DFT results

Task: estimate the PET-OMat-S (machine-learned potential) result for ordered AlP0.8As0.2 [#82].
Answer: minimum optical phonon frequency ω_min at the Γ point (imaginary modes negative) 137.3 cm⁻¹, average lattice thermal conductivity at 300 K 38.58 W/mK, κL perpendicular to c at 300 K 39.30 W/mK, c-axis component of the lattice thermal conductivity tensor at 300 K 37.16 W/mK and direction-averaged lattice contribution to the thermal conductivity at 300 K with every element isotopically pure 38.58 W/mK